First-principles data

gas-phase reaction Al(CH3)BrCl → AlCl + CH3Br | RPBE//PBE0-D3(BJ) (remark: the same calculation in ωB97M-V missed its lab check on main-group barriers) | ΔH‡ at 298 K for one step: 366.9 kJ mol⁻¹